Calculated properties

Within r²SCAN, Lu1 N2 Ta1 [P6<sub>3</sub>/mmc, No. 194] is found to have a net magnetic moment μ of 0.00 Bohr magnetons per atom.

Nb4Ru [I4/m] was studied in GGA-PBE, where its net magnetic moment μ equals 0.00 Bohr magnetons per atom.